First-principles data

gaseous SiF3(NH2)⁻, doublet, anion of: aminotrifluorosilane by ωB97X-D3(BJ) (remark: the ion is at best metastable) -> largest F–Si–N bond angle 110 degrees
titanium monocarbide (space group No. 225), vacancy-assisted Ag migration, on C's site, paired with a vacancy of C by PBEsol on r²SCAN geometries (remark: not checked against measurements; activation energies built on it missed their lab check) -> E_m (3D) 2.98 eV, highest saddle-point energy for solute jumps, relative to the most stable solute–vacancy pair 1.66 eV
HF2⁻-mediated Si–N bond scission in the SiCN model cluster Si(CH3)(NH2)2-NHSiH3 in water, 3 further explicit waters, etchant at 1 mol/L, associative path by ωB97M-V/C-PCM//B3LYP-D4 (remark: this method missed its lab check; probably overstates the barrier, as another protonated group would leave first; ωB97M-V's Si-N barriers are far below those from measured etch rates) -> Gibbs free energy of activation ΔG‡ at 25 °C for the greatest climb from the reactants or any previously reached minimum 72.2 kJ/mol, lg(k/s⁻¹) per bond from Eyring theory at 25 °C and c(etchant) = 1 mol/L 0.1
bare Mo(110), reaction MoOCl4 → MoCl4* + O*, 1.12 nm² cell by optB88-vdW//r²SCAN+rVV10 (remark: r2SCAN+rVV10 missed its lab check on barriers; a higher saddle may lie on the way; a structure isn't fully relaxed; an unconfirmed saddle) -> E_TS relative to the separated reactants -5.60 eV
CHNH adsorbed on Al/Rh-terminated RhAl(110) by r²SCAN+rVV10//rev-vdW-DF2 (remark: the same calculation in rev-vdW-DF2 missed its lab check) -> E_form (ref. CH4(g), NH3(g), H2(g)) 1.38 eV
Ru(CO)3 + SiH2Cl2 → Ru(SiH2Cl)Cl(CO)3 (gas phase, oxidative addition) by ωB97M-V//ωB97X-D3(BJ) (remark: this method missed its lab check on transition metals' reaction enthalpies) -> ΔH_r(T = 298 K) -177.8 kJ/mol, reaction free energy ΔG at 100 °C and 1 bar -113.2 kJ/mol, reaction free energy ΔG at 200 °C and 1 bar -94.9 kJ/mol, reaction free energy ΔG at 300 °C and 1 bar -76.7 kJ/mol, reaction free energy ΔG at 400 °C and 1 bar -58.5 kJ/mol
O_Ta in TaSi2(10-12) (Si-terminated, site depth 3.3 Å), O relaxes off the site by r²SCAN+rVV10 on rescaled rev-vdW-DF2 geometries (remark: the same calculation in rev-vdW-DF2 missed its lab check on pure metals) -> energy to replace one tantalum atom with oxygen, using gaseous H2O minus H2 as the source and solid tantalum as the sink 3.67 eV, segregation energy E_seg with respect to the same type of site at a depth of 4.2 Å (negative if this site is favoured) -0.54 eV
a 3-atom Fe cluster on bare TiN(100), lowest form found, unreacted with the surface by r²SCAN+rVV10 (remark: this method missed its lab check) -> cluster binding energy per atom vs. separated adatoms on the surface (positive = bound) 0.48 eV, energy required to detach a single atom from the cluster onto the bare surface as an isolated adatom 0.87 eV, per-atom energy with the bulk metal as zero 1.81 eV, E_b/n relative to isolated gas-phase atoms (positive = bound) 3.07 eV